We ran PBE on LaYSc2O6 in P-3m1, no. 164 (+2% isotropic strain within the (10-10) plane) and found that its electron effective mass is 0.98 m_e.